compound & symmetry & case & functional & remark & theoretical band gap [eV] \\
\hline
Mo$_{2}$S$_{2}$SeTe & #156 & - & GW (G0W0@PBE) & - & 0.74 \\
Au$_{2}$BiSbS$_{4}$ & #9 & uniaxially strained by +1.5% along [001] & HSE06 & doubtful: the cell may not be fully relaxed & 2.03 \\
WMoSTe$_{3}$ & #156 & sheared by +3.6% between the [11$\bar{2}$0] and [0001] axes & PBE0 & - & 1.47 \\
MgZn$_{5}$Se$_{3}$Te$_{3}$ & #156 & - & HSE06@PBE & - & 1.55 \\
WMoN2 & P3m1 & +2.25% uniaxial strain along [0001], other dimensions held & PBEsol & - & 0.00 \\
Zn$_{4}$SnSeTe$_{4}$ & #99 & - & PW91 & - & 0.00 \\
TaNbS2Te2 & P-6m2 & - & optB86b-vdW & - & 0.00 \\
WS$_{3}$ & #113 & under an applied pressure of 2 GPa & HSE06 & - & 0.95 \\
TiSn$_{2}$S$_{4}$Se$_{2}$ & #164 & - & r2SCAN+rVV10 & - & 0.45 \\
Mg4CdZnO6 & P2/m & at 12 GPa & PBEsol+D3 & - & 2.78 \\
GaN5O14 & I-4 & - & HSE06@PBE & - & 3.93 \\
InS & - & sheet, -1.5% uniaxial strain in its plane, at right angles to a shortest lattice vector & PBE+SOC & - & 2.23 \\